compound, symmetry, system, method, remark, result
gas-phase reaction MoOCl4 + Si(OH)(OSiH3)3 → Mo(OSi(OSiH3)3)(OH)Cl4, -, second reactant: a molecular model of a lone silanol; surface modeled: silica, transition-state theory with Eckart tunneling on ωB97M-V//ωB97X-D3(BJ) (ωB97X-V for some structures), not checked against measurements, "log10 of the reaction probability per collision (100 °C, high-pressure limit) -20.5; log10 of the reaction probability per collision (200 °C, high-pressure limit) -17.8; log10 of the reaction probability per collision (300 °C, high-pressure limit) -16.0; log10 of the reaction probability per collision (400 °C, high-pressure limit) -14.7"
amorphous 2:1:2 indium-gallium-zinc oxide, -, "In atom (neighbours O at 2.10, 2.11, 2.11, 2.14 and 2.28 Å; nearest metal Zn at 3.11 Å; 4.27 Å from the defect) at interstitial H (charge 0; as H on metal; nearest metals Zn at 1.7 Å, In at 2.0 Å, Zn at 3.1 Å, In at 3.2 Å and Ga at 3.3 Å)", LAK on r2SCAN geometries, a learned potential made the glass; the structure isn't a minimum in HSE06; this form is never the stable one in HSE06, net s spin on the atom (in its PAW sphere) -0.004 electrons; net p spin on the atom (in its PAW sphere) -0.003 electrons; net d spin on the atom (in its PAW sphere) 0.002 electrons
"TS3 (Si–N bond cleavage by H3PO4, Si nitride model cluster Si(OH)2F-NHSiH3, aqueous phase)", -, "3 further explicit waters, etchant at 1 mol/L, associative path; at this point: Si-N breaks", B3LYP-D4/C-PCM, -, Si-N distance (bond to the leaving group) 2.446 Å; magnitude of the imaginary frequency 157 cm-1
gaseous MoF5 in the saturated vapor over solid Mo4F20, -, "molecular crystal, space group C2/m, 1 formula unit per primitive cell", rev-vdW-DF2, this method missed its lab check on differences between like compounds; melting and decomposition are ignored; the crystal's vibrations may need more k-points; a very soft mode may overstate the entropy and pressure; this functional's sublimation energies depend on the pseudopotentials, mole fraction (at the temperature where the vapor pressure is 1 Torr) 1.4e-07
the aqueous reaction CH3C(O)OOH + SiH2(OH)(SiH2F) → CH3COOH + SiH2(OH)(OSiH2F), -, "undissociated molecules at 1 mol/L in pure water, no explicit solvent", DLPNO-CCSD(T)/CBS//B3LYP-D4 plus ωB97M-V/SMD solvation, checked against only a few measurements, Gibbs energy of reaction at 25 °C -582.0 kJ/mol
transition state (TS) of Al(CH3)3(g) + cyclo[OSiH2OSiH2OSiH2OSiH2](g) → Al(OSiH2OSiH2OSiH2OSiH2CH3)(CH3)2(g), -, singlet path; second reactant: a molecular model of a siloxane ring of four Si; surface modeled: silica, ωB97X-D3(BJ), -, Si-C distance (forming bond) 2.08 Å; Si-C Mayer bond order (forming bond) 0.77
"silicon adatom on a (011)-oriented, Si-terminated surface of MnP-structure IrSi", -, "ideal cut, lowest-energy termination", PBEsol + transition-state theory with r2SCAN vibrations, "the same calculation in r2SCAN missed its lab check on pure metals' adatoms; the perfect crystal would probably distort at 0 K; the crystal distorts easily, so it may depend on the cell; may not be converged with the cell's size", "log10 of the surface mass-transport diffusivity δD in cm³/s at 100 °C (across [100], stoichiometric crystal) -27.1; log10 of the surface mass-transport diffusivity δD in cm³/s at 300 °C (across [100], stoichiometric crystal) -21.3; log10 of the surface mass-transport diffusivity δD in cm³/s at 400 °C (across [100], stoichiometric crystal) -19.6"
4H-silicon carbide, #186, "N_C–O_i complex, 4H polytype, charge 0, spin 1/2, on the quasi-cubic site of C, about Cs symmetry, nucleus: Si with 4 C at 1.88 to 1.89 Å, 2.71 Å from the atom with the most spin, mean of 2 alike", r2SCAN on HSE06 geometries, this charge is never the stable one; the isotropic part lacks core polarization, isotropic ²⁹Si hyperfine coupling a -21.3 MHz; axial ²⁹Si hyperfine coupling b (A∥ = a + 2b) -0.68 MHz
the Pd adatom on Pd/Si-terminated Fe2P-type Pd2Si(11-21), -, top atoms shifted to the lowest form found in the cut's own cell, r2SCAN meta-GGA, "not checked against measurements; the vibrations may not be converged with the k-points; the crystal distorts easily, so it may depend on the cell; may be far off, as the crystal is nearly unstable; the path runs obliquely to this direction", Vineyard attempt frequency (along [11-2]) 18 THz
neutral W atom interacting with a neutral Ir atom in vacuum, -, "lowest electronic state found, spin-unrestricted", scalar-relativistic r2SCAN, -, expectation value of S² (0.45 Å apart) 3.76; expectation value of S² (0.5 Å apart) 0.76; expectation value of S² (0.6 Å apart) 0.75; expectation value of S² (0.7 Å apart) 3.76; expectation value of S² (0.8 Å apart) 3.76; expectation value of S² (0.9 Å apart) 3.76
gaseous TaCl5 in the saturated vapor over solid Ta2Cl10, -, "molecular crystal, space group C2/m, 3 formula units per primitive cell", r2SCAN+rVV10//rev-vdW-DF2, the same calculation in rev-vdW-DF2 missed its lab check on differences between like compounds; melting and decomposition are ignored, mole fraction (at the temperature where the vapor pressure is 1 Torr) 1
reaction Al(CH3CH(CH2)CH3)(N(CH3)2)* → Al(CH3CH(CH2)CH3)* + N(CH3)2* on Al-terminated Al3Ti(110), -, -, harmonic transition-state theory on RPBE//rev-vdW-DF2, -, "log10 of the forward rate constant in s⁻¹ (200 °C) 4.8; log10 of the forward rate constant in s⁻¹ (300 °C) 6.3; log10 of the forward rate constant in s⁻¹ (400 °C) 7.3; log10 of the backward rate constant in s⁻¹ (300 °C, per site at unit coverages) 7.5"
InGaZnO4 in a low-density amorphous state at 4.75 g/cm³, -, "O atom (bonded to 1 In and 2 Zn; 3.28 Å from the defect) at interstitial H (charge +1; as a hydroxyl; nearest metals In at 2.6 Å, In at 2.6 Å, In at 3.0 Å, Ga at 3.0 Å and Zn at 3.3 Å)", HSE06 on r2SCAN geometries, such values missed their lab check; a learned potential made the glass, quadrupole coupling C_Q of ¹⁷O 4.91 MHz
gas-phase dissociative electron attachment e⁻ + SiCl2(OSiMe3) → SiCl2 + OSiMe3⁻, -, -, PBE0-D3(BJ)//ωB97X-D3(BJ), not checked against measurements, thermochemical threshold energy at 0 K 1.16 eV
amorphous Ga-Zn oxide (Ga:Zn = 1:2), -, "O atom (bonded to 1 Ga and 2 Zn at 1.81 to 1.98 Å), defect-free, quenched sample 1", LAK on r2SCAN geometries, "such values missed their lab check; a learned potential made the glass; the sign means little, as η is near 1", quadrupole coupling C_Q of ¹⁷O 3.88 MHz
substitutional B on Si sites at the (101) twin boundary of C54-TiSi2, -, "one solute atom per 0.80 nm², with a the shortest axis and c the longest", r2SCAN meta-GGA, not checked against measurements; the host has moments that may be an artifact, Rice-Wang change in the work of separation per solute atom (negative if embrittling) (solute left where the cleavage finds it) -0.33 eV; change in the work of separation per area (solute left where the cleavage finds it) -0.07 J/m²; free-surface segregation energy from a substitutional site in bulk TiSi2 (negative if bound) (solute left where the cleavage finds it) -1.10 eV
monolayer WSe2 on bilayer MoSe2 in the AbA BaB AbA stacking configuration, -, "sites lettered from the bottom, anions in capitals, strained to a common lattice", rev-vdW-DF2 with spin-orbit coupling, not checked against measurements, share of the conduction band minimum on layer 2 from the bottom 51 %; share of the conduction band minimum on layer 3 from the bottom 14 %
α-cristobalite SiO2(101) with 4.9 Q³ silanols/nm², -, "C atom (in C4H13HfN2O; bonded to 3 H and N; C-N 1.45 Å) of the adsorbed product of the step O-Hf(C5H5)(NMe2)2* + H2O → O-Hf(NMe2)2(OH)* + CpH (earlier: HfCp(NMe2)3 binds at O-H and loses NMe2 as HNMe2), coverage 0.61 per nm²", r2SCAN+rVV10, the product may have lower forms, bond length C-H 1.10 Å; height above the adsorbate-free surface's top heavy atom 3.9 Å
bare Cu(111), -, "reaction [C8H17S]* + Hf(NMe2)4 → NMe2* + [C8H17S]Hf(NMe2)3 (Hf(NMe2)4 = tetrakis(dimethylamido)hafnium) at a full inhibitor layer of 1-octanethiol (bound by OctSH → C8H17S* + ½ H2; 6.1 per nm²), less one molecule per cell,, 1.48 nm² cell, gas at 10 Pa", transition-state theory on optB88-vdW//r2SCAN+rVV10, "not checked against measurements; from a constrained structure, not a true saddle; the final products' energy is unknown; with estimated vibrations", "log10 of the net rate per site in s⁻¹, ignoring competing reactions (150 °C) -68.4; log10 of the net rate per site in s⁻¹, ignoring competing reactions (250 °C) -56.4; log10 of the net rate per site in s⁻¹, ignoring competing reactions (350 °C) -48.2"
CHCCCH2CHC adsorbed on Rh(211), -, -, r2SCAN+rVV10//rev-vdW-DF2, the same calculation in rev-vdW-DF2 missed its lab check; the slab's lower magnetic state isn't used, formation energy (against CH4(g) and H2(g)) 5.97 eV
neutral F atom interacting with a neutral Cd atom in vacuum, -, "lowest electronic state found, spin-unrestricted", scalar-relativistic ωB97M-V, unlike r2SCAN's, net number of unpaired spins (0.25 Å apart) 1; net number of unpaired spins (0.3 Å apart) 1
pseudomorphic Ru on Au(111), -, 1 monolayer, r2SCAN+rVV10, -, work function 4.98 eV; shortest distance from the first layer to substrate Au 2.78 Å; Bader charge per atom of the first layer 0.12 e; magnitude of the top layer's Hirshfeld spin moment per atom 1.92 μB; top layer's d-band centre relative to the Fermi level -1.08 eV
β-Si3N4(0001) surface with 6.0 NH2 and 6.0 NH groups per nm², -, "Br atom (bonded to Br, and to N of the surface; accepting an H bond from N) of intact adsorbed Br2, coverage 0.67 per nm²", PBEsol ΔSCF on r2SCAN+rVV10 geometries, "not checked against measurements; less sure, as electrons probably drifted into a level that the hole pulls down", core-level Br 3d5/2 binding-energy shift (relative to Br bonded to Br in gaseous Br2) -3.71 eV
bare Pt(111) surface, -, "surface Pt atom (bonded to 9 Pt, and to Si of the adsorbate; 0.2 Å above the adsorbate-free surface's top heavy atom) beside reacted SiMe3Cl (split into C3H9Si (on Pt) and Cl (on Pt)), coverage 0.94 per nm²", r2SCAN ΔSCF on r2SCAN+rVV10 geometries, "its lab check passed, but had no case like this; other products may be lower", "core-level Pt 4f7/2 binding energy (from the Fermi level, calibrated to one measured line) 71.43 eV; core-level Pt 4f7/2 binding-energy shift (relative to the substrate's own line) 0.37 eV; initial-state part of the Pt 4f7/2 shift (relative to the substrate's own line) -0.13 eV; final-state (screening) part of the Pt 4f7/2 shift (relative to the substrate's own line) 0.50 eV"